Computed values

RPA@PBEsol//r2SCAN+rVV10 predicts that the reaction 1/2 H2(g) → H(surface) on initially bare Ge(100), with buckled dimers (p(2×2)), after adsorbing 7.8 H per nm² (1.28 nm² cell) (remark: r2SCAN+rVV10 missed its lab check on metals; a rebuilt layer, which a real surface needn't reach) has a mean differential reaction energy over the range from zero to this coverage of -0.43 eV.

r2SCAN-D4//ωB97X-D3(BJ) gives the dissociation of an isolated CHF2Cl molecule into CF2Cl and H⁻ upon capture of a free electron (remark: not checked against measurements) a thermochemical threshold at 0 K of 3.38 eV.

HSE06-D3(BJ) on r2SCAN+rVV10 geometries predicts that one Ne atom on free-standing graphene with a ten-atom hole (two fused rings) whose 8 rim atoms each carry one H (remark: r2SCAN+rVV10 missed its lab check on the few such cases measured) has a physisorption energy E_phys (negative if exothermic) of -0.041 eV.

transition-state theory on ωB97M-V//r2SCAN+rVV10 gives the reaction C2F3O2* + H* → CF3COOH at a full inhibitor layer of CF3COOH (bound by CF3COOH + OH* → C2O2F3* + H2O; 3.4 per nm²) on amorphous SiO2 with 4.1 OH/nm² (lateral cell area: 1.45 nm²) (remark: r2SCAN+rVV10 missed its lab check on layers' densities and losses; a lower path may exist; one patch of a glass that a learned potential made; the products lie above the transition state; the slab has a lower form) a forward Arrhenius activation energy at 250 °C of 0.67 eV and a log10 of the forward rate coefficient in s⁻¹ at 250 °C of 5.8.

r2SCAN+rVV10 gives an inhibitor layer of 1,2,4-triazole (bound by triazole + OH* → C2H2N3* + H2O) on amorphous HfO2 with 6.7 OH/nm² (A = 1.19 nm², θ = 0.8 molecules nm⁻²) (remark: one patch of a glass that a learned potential made) a slab E_HOMO (vacuum level = 0) of -6.25 eV and an E_CBM − E_vac of the slab of -1.99 eV.

ωB97X-D3(BJ) predicts that gaseous BH2F (name: fluoroborane) has a harm. freq. (mode 1/6, ascending) of 1018 cm-1, a harm. freq. (mode 2/6, ascending) of 1085 cm-1, a harm. freq. (mode 3/6, ascending) of 1179 cm-1, a harm. freq. (mode 4/6, ascending) of 1357 cm-1, a harm. freq. (mode 5/6, ascending) of 2587 cm-1 and a harm. freq. (mode 6/6, ascending) of 2690 cm-1.

rev-vdW-DF2//r2SCAN+rVV10 gives the reaction Ru* + 2 HCl(g) + 2 CO(g) → RuCl2(CO)2(g) + H2(g) at the added Ru atom (originally bonded to 3 Ru) on Ru(0001) with an adatom (lateral cell area of 1.57 nm²) (remark: not checked against measurements; its electronic state is in doubt) a net reaction energy per atom removed of -2.43 eV.

r²SCAN gives an O atom (bonded to 1 In, 1 Ga and 1 Zn; 2.90 Å from the defect) at an O vacancy (charge 0; the missing O was bonded to 1 In, 2 Ga and 1 Zn; nearest metals Ga at 1.6 Å, In at 1.6 Å, Zn at 1.9 Å, Ga at 3.2 Å and Ga at 3.2 Å) in amorphous In-Ga-Zn oxide (In:Ga:Zn = 1:2:1) (remark: not checked against measurements; a learned potential made the glass; includes a lasting rearrangement of the glass; with the core hole its sign may differ) an initial-state O 1s binding energy relative to the average for oxygen in the defect-free film of -0.24 eV and an O 1s binding energy shift in the initial-state approximation, relative to the same atom without the defect of 0.06 eV.